DFT results

| Compound | System | Functional | Closest Re-Mo separation at the solute atom [Å] | Bader charge of the Re solute [e] | Voronoi cell volume of the Re solute [Å³] |
|---|---|---|---|---|---|
| Re at the Σ17 (530)[001] STGB in bcc Mo | most stable solute configuration, Γ = 1/0.87 atoms/nm² | r²SCAN | 2.47 | -0.80 | 15.7 |